Simulation summary

Task: estimate the PBE0-D3(BJ)//ωB97X-D3(BJ) result for the gas-phase dissociative ionization e⁻ + InMe2(OSiMe3) → InMe(OSiMe3)⁺ + CH3 + 2 e⁻ (remark: not checked against measurements).
Answer: thermodynamic threshold energy at 0 K 8.93 eV